Compound & Symmetry & Theory & ΔE$_{f}$ [eV per atom] \\
\hline
triclinic CsRbLi$_{2}$GeO$_{4}$ & P-1 & PBEsol & -1.90 \\